Q: What does optB86b-vdW give for a 4-layer stack of GaSe in AbbA BccB CbbC AccA stacking (sites lettered from the bottom, anions in capitals) (remark: not checked against measurements; sensitive to the choice of valence shells)?
A: The interlayer binding energy (per interface) is 18.68 meV/Å².

Task: estimate the optB86b-vdW result for 5-layer WS2 in AbA CaC BcB CaC AcA stacking (stacking order: bottom → top, anions: uppercase) (remark: not checked against measurements; this method probably binds layers somewhat too strongly).
Answer: interlayer binding energy (per interface) 25.18 meV/Å²

Task: estimate the DFT-LDA result for monolayer MgCl2 on monolayer SnS2 (parallel, AbC AbC → AbC BcA sliding) (sites labeled bottom to top, uppercase for anions and lowercase for cations, strained to the same lattice parameter) (remark: not checked against measurements; the LDA lacks long-range dispersion).
Answer: interlayer binding energy (in AbC AbC stacking) 7.47 meV/Å²

Task: estimate the r²SCAN+rVV10 result for a bilayer of GaSe-type Ga2SSe (Se-Ga-Ga-S from the bottom) on GaS sliding from AbbA BaaB to AbbA CbbC stacking (sites lettered from the bottom, anions in capitals, strained to a common lattice) (remark: not checked against measurements).
Answer: interlayer binding energy (in AbbA BaaB stacking) 15.26 meV/Å², sliding barrier (out of AbbA BaaB stacking) 14.16 meV per unit cell, sliding barrier per area (out of AbbA BaaB stacking) 1.249 meV/Å² and sliding barrier (out of AbbA CbbC stacking) 10.20 meV per unit cell

Q: What does DFT-LDA give for a parallel bilayer of Bi2Se3 sliding from AbCaB CaBcA to AbCaB AbCaB stacking (stacking order: bottom → top, anions: uppercase) (remark: not checked against measurements; the LDA lacks long-range dispersion)?
A: The interlayer binding energy (in AbCaB CaBcA stacking) is 16.89 meV/Å².

Task: estimate the optB86b-vdW result for a H-phase WTe2 monolayer supported on a polar α-In2Se3-like Ga2S3 monolayer (1×1 on 1×1 cells, the polar layer strained to fit, the polar layer's dipole towards H-WTe2, which lies on its fourfold side) (remark: not checked against measurements; sensitive to the choice of valence shells).
Answer: interlayer binding energy 22.40 meV/Å² and interlayer spacing between the facing atomic planes 3.290 Å

Task: estimate the optB86b-vdW result for a bilayer of BiTeBr (Te-Bi-Br from the bottom) sliding from AbC AcB to AbC BaC stacking (stacking order: bottom → top, anions: uppercase) (remark: not checked against measurements; sensitive to the choice of valence shells).
Answer: interlayer binding energy (in AbC BaC stacking) 17.12 meV/Å², sliding barrier (out of AbC BaC stacking) 22.58 meV per unit cell, sliding barrier per area (out of AbC BaC stacking) 1.433 meV/Å², sliding barrier (out of AbC AcB stacking) 18.57 meV per unit cell and peak interlayer shear stress (out of AbC BaC stacking) 293 MPa

Task: estimate the DFT-LDA result for a MoSSe homobilayer with atomic sequence Se-Mo-S-S-Mo-Se from the bottom, on the sliding pathway from AbA BcB to AbA CaC (+4% in-plane biaxial strain, sites labeled bottom to top, uppercase for anions and lowercase for cations) (remark: not checked against measurements; rough, as the gap is nearly or fully closed; the LDA lacks long-range dispersion).
Answer: interlayer binding energy 14.11 meV/Å²

Task: estimate the rev-vdW-DF2 result for a stack of α-In2Se3-type Ga2Se3 (fourfold side down), α-In2Se3-type Ga2Se3 (fourfold side down) and α-In2Se3-type Ga2Se3 (fourfold side up) (bottom to top) in AbBcA BaAcB AcBbA stacking (stacking order: bottom → top, anions: uppercase) (remark: not checked against measurements; rough, as the gap is nearly or fully closed; sensitive to the choice of valence shells).
Answer: interlayer binding energy (per interface) 17.50 meV/Å²

Q: What does optB86b-vdW give for a 5-layer WSe2 film with stacking AbA BcB CaC BcB CbC, lettered from the bottom (stacking order: bottom → top, anions: uppercase) (remark: not checked against measurements; sensitive to the choice of valence shells)?
A: The interlayer binding energy (per interface) is 24.98 meV/Å².

Q: What does optB86b-vdW give for monolayer WS2 sandwiched between two MoS2 monolayers in the AbA BaB AbA configuration (sites labeled bottom to top, uppercase for anions and lowercase for cations, strained to the same lattice parameter) (remark: not checked against measurements; this method probably binds layers somewhat too strongly)?
A: The interlayer binding energy (per interface) is 25.24 meV/Å².

Task: estimate the DFT-LDA result for 6L-MoS2, AbA CaC AbA CaC AbA BcB stacked (stacking order: bottom → top, anions: uppercase) (remark: not checked against measurements; the LDA lacks long-range dispersion).
Answer: interlayer binding energy (per interface) 12.55 meV/Å²